Computed values

HSE06 run on tetraboron carbide (B₄C) (Cm, monoclinic), Te_C, Wyckoff 2a site, 6-fold coordinated by B, mean neighbour distance 1.74 Å finished: Te–B nearest-neighbour bond length for charge +2 = 1.96 Å, magnitude of the Te displacement from its lattice site for defect charge +2 = 0.27 Å, Te–B nearest-neighbour bond length for charge 0 = 2.00 Å, magnitude of the Te displacement from its lattice site for defect charge 0 = 0.37 Å, Te–B nearest-neighbour bond length for charge -2 = 2.06 Å, magnitude of the Te displacement from its lattice site for defect charge -2 = 0.99 Å